DFT results

MgMn4Si8O22 [P1] by r2SCAN+U → Mn 3d PDOS per atom integrated over occupied states 5.0, band center ε_3d − E_VBM of occupied Mn states -3.56 eV, Si 3p PDOS per atom integrated over occupied states 0.9, band center ε_3p − E_VBM of occupied Si states -6.40 eV, O 2p PDOS per atom integrated over occupied states 5.2, band center ε_2p − E_VBM of occupied O states -4.63 eV
zinc thioaluminate [No. 111] by r2SCAN → Zn 3d PDOS per atom integrated over occupied states 10, band center ε_3d − E_VBM of occupied Zn states -5.95 eV, Al 3p PDOS per atom integrated over occupied states 1.6, S 3p PDOS per atom integrated over occupied states 4.9, band center ε_3p − E_VBM of occupied S states -2.28 eV
lithium lead vanadium chloride LiPbVCl6 [No. 149] by r2SCAN+U → Pb 6s PDOS per atom integrated over occupied states 2.0, band center ε_6s − E_VBM of occupied Pb states -6.31 eV, Pb 6p PDOS per atom integrated over occupied states 1.2, V 3d PDOS per atom integrated over occupied states 3.4, band center ε_3d − E_VBM of occupied V states -1.84 eV, Cl 3p PDOS per atom integrated over occupied states 5.5
vanadium iron germanide VFe4Ge [No. 12] by r2SCAN → V 3d PDOS per atom integrated over occupied states 3.9, EF-referenced center of mass of the occupied V 3d partial DOS -2.37 eV, Fe 3d PDOS per atom integrated over occupied states 6.8, EF-referenced center of mass of the occupied Fe 3d partial DOS -2.70 eV, Ge 4s PDOS per atom integrated over occupied states 1.5, EF-referenced center of mass of the occupied Ge 4s partial DOS -9.79 eV
CoAu2Sn4 intermetallic [No. 12] by r2SCAN → Co 3d PDOS per atom integrated over occupied states 8.0, EF-referenced center of mass of the occupied Co 3d partial DOS -1.67 eV, Au 5d PDOS per atom integrated over occupied states 9.6, EF-referenced center of mass of the occupied Au 5d partial DOS -5.18 eV, Sn 5s PDOS per atom integrated over occupied states 1.6, EF-referenced center of mass of the occupied Sn 5s partial DOS -7.20 eV
Sc2SiO4(CO3) [No. 2] by r2SCAN → O 2p PDOS per atom integrated over occupied states 4.9, band center ε_2p − E_VBM of occupied O states -3.04 eV
silver copper indium sulfide AgCuIn10S16 [No. 115] by r2SCAN → Ag 4d PDOS per atom integrated over occupied states 9.8, band center ε_4d − E_VBM of occupied Ag states -3.09 eV, Cu 3d PDOS per atom integrated over occupied states 9.8, band center ε_3d − E_VBM of occupied Cu states -1.07 eV, In 5s PDOS per atom integrated over occupied states 0.9, band center ε_5s − E_VBM of occupied In states -6.54 eV
EuP6N12H4 [No. 42] by r2SCAN → Eu 5d PDOS per atom integrated over occupied states 0.8, band center ε_5d − E_VBM of occupied Eu states -6.03 eV, Eu 4f PDOS per atom integrated over occupied states 7.0, band center ε_4f − E_VBM of occupied Eu states -0.05 eV, P 3p PDOS per atom integrated over occupied states 1.2, band center ε_3p − E_VBM of occupied P states -10.16 eV
gadolinium ruthenium silicide GdRuSi [No. 129] by r2SCAN → Gd 5d PDOS per atom integrated over occupied states 2.1, EF-referenced center of mass of the occupied Gd 5d partial DOS -2.26 eV, Gd 4f PDOS per atom integrated over occupied states 7.0, EF-referenced center of mass of the occupied Gd 4f partial DOS -5.32 eV, Ru 4d PDOS per atom integrated over occupied states 7.5, EF-referenced center of mass of the occupied Ru 4d partial DOS -2.62 eV
LaRh2Zn2 intermetallic [No. 139] by r2SCAN → La 5d PDOS per atom integrated over occupied states 2.2, EF-referenced center of mass of the occupied La 5d partial DOS -2.71 eV, La 4f PDOS per atom integrated over occupied states 0.2, EF-referenced center of mass of the occupied La 4f partial DOS -1.86 eV, Rh 4d PDOS per atom integrated over occupied states 8.6, EF-referenced center of mass of the occupied Rh 4d partial DOS -2.12 eV
Rb2GeTeS2 [No. 12] by r2SCAN+rVV10 → Rb 4p PDOS per atom integrated over occupied states 6.0, band center ε_4p − E_VBM of occupied Rb states -10.69 eV, Ge 4s PDOS per atom integrated over occupied states 1.2, band center ε_4s − E_VBM of occupied Ge states -9.69 eV, Ge 4p PDOS per atom integrated over occupied states 2.3, Te 5s PDOS per atom integrated over occupied states 1.8
Ca5Hg3 [I4/mcm] by r2SCAN → Hg 5d PDOS per atom integrated over occupied states 10, EF-referenced center of mass of the occupied Hg 5d partial DOS -7.67 eV
silver tin phosphide Ag4SnP10 [No. 160] by r2SCAN → Ag 4d PDOS per atom integrated over occupied states 9.8, EF-referenced center of mass of the occupied Ag 4d partial DOS -4.82 eV, Sn 5s PDOS per atom integrated over occupied states 1.6, EF-referenced center of mass of the occupied Sn 5s partial DOS -7.61 eV, Sn 5p PDOS per atom integrated over occupied states 2.3, EF-referenced center of mass of the occupied Sn 5p partial DOS -3.90 eV
Ti2Au3 [P4/nmm] by r2SCAN → Ti 3d PDOS per atom integrated over occupied states 2.9, EF-referenced center of mass of the occupied Ti 3d partial DOS -1.82 eV, Au 5d PDOS per atom integrated over occupied states 9.6, EF-referenced center of mass of the occupied Au 5d partial DOS -5.21 eV
Sb2O2(SO4) [P21212] by r2SCAN+rVV10 → Sb 5s PDOS per atom integrated over occupied states 1.6, band center ε_5s − E_VBM of occupied Sb states -5.49 eV, Sb 5p PDOS per atom integrated over occupied states 1.5, band center ε_5p − E_VBM of occupied Sb states -3.31 eV, S 3p PDOS per atom integrated over occupied states 1.2, band center ε_3p − E_VBM of occupied S states -6.88 eV
cesium rubidium platinum telluride CsRbPtTe2 [No. 44] by r2SCAN+rVV10 → Cs 5p PDOS per atom integrated over occupied states 6.0, band center ε_5p − E_VBM of occupied Cs states -8.98 eV, Rb 4p PDOS per atom integrated over occupied states 6.0, band center ε_4p − E_VBM of occupied Rb states -11.85 eV, Pt 5d PDOS per atom integrated over occupied states 9.1, band center ε_5d − E_VBM of occupied Pt states -2.49 eV
Hg2Zn2OF6 [No. 227] by r2SCAN → F 2p PDOS per atom integrated over occupied states 5.8, band center ε_2p − E_VBM of occupied F states -3.11 eV
Mn3NpO6F2 [No. 12] by r2SCAN+U → Mn 3d PDOS per atom integrated over occupied states 4.9, band center ε_3d − E_VBM of occupied Mn states -3.63 eV, Np 6d PDOS per atom integrated over occupied states 1.6, band center ε_6d − E_VBM of occupied Np states -4.99 eV, Np 5f PDOS per atom integrated over occupied states 3.6, band center ε_5f − E_VBM of occupied Np states -2.64 eV
TlO(OH) [No. 31] by r2SCAN → Tl 6s PDOS per atom integrated over occupied states 0.8, band center ε_6s − E_VBM of occupied Tl states -5.09 eV, Tl 6p PDOS per atom integrated over occupied states 0.7, band center ε_6p − E_VBM of occupied Tl states -2.78 eV, O 2p PDOS per atom integrated over occupied states 4.9, band center ε_2p − E_VBM of occupied O states -2.35 eV
actinium rhenium oxide Ac2ReO5 [No. 87] by r2SCAN → O 2p PDOS per atom integrated over occupied states 4.7, band center ε_2p − E_VBM of occupied O states -3.23 eV
NpSe3 [P21/m] by r2SCAN+rVV10 → Np 6d PDOS per atom integrated over occupied states 2.4, Np 5f PDOS per atom integrated over occupied states 4.0, EF-referenced center of mass of the occupied Np 5f partial DOS -1.59 eV, Se 4p PDOS per atom integrated over occupied states 4.2, EF-referenced center of mass of the occupied Se 4p partial DOS -3.10 eV
titanium platinum telluride Ti6PtTe2 [No. 189] by r2SCAN → Te 5p PDOS per atom integrated over occupied states 4.3, EF-referenced center of mass of the occupied Te 5p partial DOS -5.31 eV
magnesium iridium germanide MgIrGe [No. 62] by r2SCAN → Ir 5d PDOS per atom integrated over occupied states 8.3, EF-referenced center of mass of the occupied Ir 5d partial DOS -3.09 eV, Ge 4s PDOS per atom integrated over occupied states 1.5, EF-referenced center of mass of the occupied Ge 4s partial DOS -9.65 eV, Ge 4p PDOS per atom integrated over occupied states 3.3, EF-referenced center of mass of the occupied Ge 4p partial DOS -4.20 eV
cesium lanthanum cerium telluride Cs3LaCe2Te6 [No. 12] by r2SCAN+rVV10 → Cs 5p PDOS per atom integrated over occupied states 6.0, band center ε_5p − E_VBM of occupied Cs states -9.05 eV, La 5d PDOS per atom integrated over occupied states 1.8, La 4f PDOS per atom integrated over occupied states 0.2, band center ε_4f − E_VBM of occupied La states -1.45 eV, Ce 5d PDOS per atom integrated over occupied states 1.7